Calculated properties

| crystal | case | theory | remark | radius of the largest void, to the nearest nucleus (at 21% strain) [Å] | largest lateral slip between neighbouring atoms (at 21% strain) [Å] |
|---|---|---|---|---|---|
| substitutional Th at the Σ9 (221)[1-10] symmetric tilt grain boundary of fcc Ir | one Th atom per 0.45 nm² of GB area, tension normal to the GB at 0 K, lateral lattice parameters fixed, 76-site bicrystal, minimum width 5.4 Å, GB spacing 13 Å, strain relative to the length of the clean bicrystal | DFT-r2SCAN | not fully relaxed | 3.4 | 3.3 |